a-InGaZnO$_4$ model prepared by cooling at 270 K/ps, O atom (bonded to 4 In; to 3 In without the defect; 3.70 Å from the defect) at an O vacancy holding one H (charge -1; as H on metal; the missing O was bonded to 1 In, 1 Ga and 2 Zn; nearest metals Zn at 1.8 Å, In at 2.0 Å, Ga at 2.2 Å, Zn at 2.3 Å and In at 3.4 Å) by r2SCAN meta-GGA (remark: such values missed their lab check; a learned potential made the glass; it may ionize in a larger cell; metals trap two of the electrons, and in HSE06 such forms are almost never as stable as charge +1; includes a lasting rearrangement of the glass) → C_Q(¹⁷O) 4.16 MHz, quadrupole asymmetry parameter η 0.66
amorphous In-Ga-Zn oxide (In:Ga:Zn = 5:1:6), O atom (bonded to 1 In and 3 Zn; 3.97 Å from the defect) at an O vacancy holding two H (charge +2; as one H on metal and a hydroxyl; the missing O was bonded to 2 In and 1 Ga; nearest metals Ga at 1.7 Å, In at 2.1 Å, Zn at 3.2 Å, In at 3.3 Å and Zn at 3.4 Å) by HSE06 on r2SCAN geometries (remark: such values missed their lab check; a learned potential made the glass) → C_Q(¹⁷O) -1.94 MHz
amorphous ternary oxide containing indium and gallium in a mole ratio of 1 to 1, O atom (bonded to 2 In and 1 Ga; 2.74 Å from the defect) at interstitial H (charge -1; as a hydroxyl; nearest metals Ga at 2.3 Å, In at 2.5 Å, In at 2.7 Å, In at 2.7 Å and In at 2.9 Å) by LAK on r2SCAN geometries (remark: such values missed their lab check; a learned potential made the glass; metals trap two of the electrons, and in HSE06 such forms are almost never as stable as charge +1) → C_Q(¹⁷O) 5.24 MHz
amorphous In-Ga-Zn oxide (In:Ga:Zn = 10:1:1), O atom (bonded to 2 In and 2 Zn at 1.91 to 2.21 Å), defect-free, quenched sample 2 by LAK on r2SCAN geometries (remark: such values missed their lab check; a learned potential made the glass) → C_Q(¹⁷O) 2.73 MHz
amorphous ternary oxide containing indium and gallium in a mole ratio of 3 to 1, O atom (bonded to 4 In; 3.56 Å from the defect) at interstitial H (charge +1; as a hydroxyl; nearest metals In at 2.5 Å, In at 2.6 Å, In at 2.8 Å, In at 2.9 Å and In at 2.9 Å) by r2SCAN meta-GGA (remark: such values missed their lab check; a learned potential made the glass) → C_Q(¹⁷O) -2.72 MHz, quadrupole asymmetry parameter η 0.67
amorphous phase of In-Ga-Zn-O with 4:2:3 cation stoichiometry, O atom (bonded to 2 In, 1 Ga and 1 Zn; 2.85 Å from the defect) at interstitial H (charge -1; as a hydroxyl; nearest metals Zn at 2.4 Å, In at 2.6 Å, In at 2.6 Å, In at 3.0 Å and In at 3.0 Å) by r2SCAN meta-GGA (remark: such values missed their lab check; a learned potential made the glass; it may ionize in a larger cell; metals trap two of the electrons, and in HSE06 such forms are almost never as stable as charge +1; includes a lasting rearrangement of the glass; the sign means little, as η is near 1) → C_Q(¹⁷O) -3.32 MHz, quadrupole asymmetry parameter η 0.94
amorphous phase of In-Ga-Zn-O with 1:3:2 cation stoichiometry, O atom (bonded to 1 In, 1 Ga and 2 Zn; 3.76 Å from the defect) at interstitial H (charge -1; as H on metal; nearest metals Zn at 1.8 Å, In at 1.9 Å, Ga at 2.7 Å, In at 3.2 Å and Ga at 3.2 Å) by r2SCAN meta-GGA (remark: such values missed their lab check; a learned potential made the glass; usually not the lowest form at this charge) → C_Q(¹⁷O) -3.82 MHz, quadrupole asymmetry parameter η 0.40
amorphous phase of In-Ga-Zn-O with 2:1:2 cation stoichiometry, O atom (bonded to 2 In and 1 Ga; 2.67 Å from the defect) at interstitial H (charge +1; as a hydroxyl; nearest metals In at 2.6 Å, In at 2.7 Å, Zn at 2.7 Å, Zn at 2.8 Å and Zn at 3.0 Å) by HSE06 on r2SCAN geometries (remark: such values missed their lab check; a learned potential made the glass) → C_Q(¹⁷O) 6.01 MHz
amorphous Ga2O3, O atom (bonded to 3 Ga; 3.02 Å from the defect) at an O vacancy holding one H (charge -1; as H on metal; the missing O was bonded to 3 Ga; nearest metals Ga at 1.6 Å, Ga at 1.6 Å, Ga at 2.1 Å, Ga at 3.3 Å and Ga at 3.4 Å) by r2SCAN meta-GGA (remark: such values missed their lab check; a learned potential made the glass; metals trap two of the electrons, and in HSE06 such forms are almost never as stable as charge +1) → C_Q(¹⁷O) 6.31 MHz, quadrupole asymmetry parameter η 0.41
amorphous phase of In-Ga-Zn-O with 2:3:1 cation stoichiometry, O atom (bonded to 2 Ga; 2.65 Å from the defect) at interstitial H (charge -1; as H on metal; nearest metals Ga at 1.5 Å, Ga at 1.9 Å, Ga at 3.1 Å, Ga at 3.6 Å and In at 3.8 Å) by LAK on r2SCAN geometries (remark: such values missed their lab check; a learned potential made the glass; usually not the lowest form at this charge; includes a lasting rearrangement of the glass) → C_Q(¹⁷O) -4.83 MHz
amorphous Ga-Zn oxide (Ga:Zn = 1:1), O atom (bonded to 3 Ga at 1.85 to 1.89 Å) (the lower in coupling of 2 such), defect-free, quenched sample 1 by HSE06 on r2SCAN geometries (remark: such values missed their lab check; a learned potential made the glass) → C_Q(¹⁷O) 4.30 MHz
amorphous In2O3, O atom (bonded to 4 In; 2.96 Å from the defect) at interstitial H (charge -1; as a hydroxyl; nearest metals In at 2.7 Å, In at 2.7 Å, In at 2.8 Å, In at 3.0 Å and In at 3.1 Å) by HSE06 on r2SCAN geometries (remark: such values missed their lab check; a learned potential made the glass; it may ionize in a larger cell; metals trap two of the electrons, and in HSE06 such forms are almost never as stable as charge +1) → C_Q(¹⁷O) 1.73 MHz